At the r2SCAN level, VMnFe4Si2 (R-3m) shows a Si 3p orbital occupancy per atom of 3.1 and a DOS-weighted average of E − E_F over occupied Si 3p states of -5.01 eV.

At the r2SCAN+U+rVV10 level, AgPbMnBr6 (P312) shows a d_NN(Mn–Br) of 2.67 Å, a d_NN(Ag–Br) of 2.74 Å and a d_NN(Pb–Br) of 2.99 Å.

At the r2SCAN+rVV10 level, La3MgAlSe7 (P63) shows a magnitude of C_Q(Mg) of 0.197 MHz, a highest Mg NQR frequency of 0.059 MHz, a principal EFG component V_zz at the Al site of -0.078 ×10²¹ V/m², an asymmetry parameter of the electric field gradient at Al of 0.00, a magnitude of C_Q(Al) of 0.276 MHz and a highest Al NQR frequency of 0.083 MHz.

According to r2SCAN+rVV10 shifted to the HSE06 gap, CsAgPuCl5 (C2/c) has a static refractive index n(0) of 1.68, an electronic part of the relative permittivity (ε_el) of 2.84, a real refractive index (589 nm) of 1.71, a Δn(λ → ∞) of 0.030, a 589 nm birefringence of 0.031 and an Abbe coefficient of 40.

According to r2SCAN+rVV10, C12H15Br3 (P-1) has an average volume of carbon atoms by Bader partitioning of 9.3 Å^3, an average volume of hydrogen atoms by Bader partitioning of 6.1 Å^3 and an average volume of bromine atoms by Bader partitioning of 35.8 Å^3.

At the r2SCAN level, Y11Ni4Al9 (Cmmm) shows a mean atomic volume of 21.6 Å³/atom.

According to r2SCAN, Sc2Fe5SiB2 (Pbam) has a B 2p orbital occupancy per atom of 2.8 and a DOS-weighted average of E − E_F over occupied B 2p states of -3.68 eV.

At the r2SCAN+U+rVV10 level, BiMn2I8 (C2/m) shows a distance to the convex hull of 115 meV/atom, a mass per unit volume of 4.60 g/cm^3 and a ΔH_f (incl. SOC) of -0.497 eV atom⁻¹.

At the r2SCAN level, Cs3TcH8 (I-42m) shows a hydrostatic pressure coefficient of the energy gap of 43.2 meV/GPa, a calculated band gap volume deformation potential of -0.94 eV, a calculated a_V (lowest direct gap) of -0.94 eV and a bulk modulus B of 21.6 GPa.

According to r2SCAN, Mg3CoAl3Ge2 (P-62m) has a Ge 4p orbital occupancy per atom of 3.6 and a DOS-weighted average of E − E_F over occupied Ge 4p states of -2.93 eV.

At the r2SCAN level, Hf3Zn2Ga4 (C2/m) shows an elastic modulus c44 of 91.8 GPa, an elastic modulus c55 of 60.5 GPa, an elastic modulus c66 of 90.0 GPa, an elastic modulus c15 of -7.0 GPa, an elastic modulus c25 of 8.8 GPa and an elastic modulus c35 of -20.7 GPa.

At the r2SCAN level, ZnSb2O4 (P42/mbc) shows an energy separation between the two highest valence bands of 0.00 eV.

At the r2SCAN level, Ni4PtSn (P6/mmm) shows an optical dielectric constant (real part, 633 nm) of -7.0 and an imaginary part of the dielectric function at 633 nm of 21.

According to r2SCAN, Ta2Nb10RhAu3 (Pmmm) has a reflectivity (450 nm) of 65 %, a reflectivity (550 nm) of 65 %, a reflectivity (633 nm) of 65 % and a reflectivity (650 nm) of 66 %.

According to r2SCAN+rVV10, Rb3Na3CdBr8 (R-3m) has an average volume of rubidium atoms by Bader partitioning of 28.4 Å^3, an average volume of sodium atoms by Bader partitioning of 9.8 Å^3, an average volume of cadmium atoms by Bader partitioning of 17.4 Å^3 and an average volume of bromine atoms by Bader partitioning of 42.3 Å^3.

At the r2SCAN+rVV10 level, FrYbS2 (R-3m) shows a d_NN(Yb–S) of 2.73 Å and a d_NN(Fr–S) of 3.52 Å.

At the r2SCAN level, MgRh4B4 (P42/nmc) shows an ε_2^inter(3 eV) of 16 and an ε_2^inter(5 eV) of 7.0.

According to r2SCAN, Lu2Ti2O7 (lutetium titanate) (P21) has an average partial charge on lutetium by Bader partitioning of 2.24 e, an average partial charge on titanium by Bader partitioning of 2.32 e and an average partial charge on oxygen by Bader partitioning of -1.30 e.

According to r2SCAN, Cu2TiF8 (C2/m) has a K_0 of 64 GPa.

At the r2SCAN level, Mg8Ga2Sn (C2/m) shows a hyperbolic spectral bandwidth Δ(ħω) of 0.00 eV and a mean interband ε″ (800–2500 nm) of 40.

According to r2SCAN+rVV10, Rb3SbS3 (P213) has a distance to the convex hull of 0.0 meV/atom, a cohesion energy of 3.24 eV atom⁻¹, a mass per unit volume of 3.38 g/cm^3 and a ΔH_f (incl. SOC) of -1.163 eV atom⁻¹.

According to r2SCAN+rVV10, PbO (Imm2) has a d_NN(Pb–O) of 2.23 Å.

According to r2SCAN+U shifted to the HSE06 gap, CsBe2VF8 (R-3) has an E_onset (direct absorption, α = 1/μm) of 6.15 eV, a calculated absorption onset relative to the band gap of 2.34 eV, an E_onset (direct absorption, α = 10/μm) of 7.44 eV, an optical absorption coefficient for vertical transitions at a wavelength of 589 nm of 0.00 per μm and an ideal PCE at 0.5 μm absorber thickness (direct transitions only) of 0.0 %.

According to r2SCAN, Y3Zn2Si3 (Cmcm) has an unscreened intraband plasma energy of 2.76 eV, a lowest unscreened intraband plasma energy over electric-field directions of 2.42 eV, an energy of the lowest-lying plasmon of 14.94 eV, a fraction of incident sunlight absorbed by an opaque specimen of 50 %, a fraction of daylight transmitted by a 10-nm-thick film of 27 % and a hyperbolic spectral bandwidth Δ(ħω) of 0.00 eV.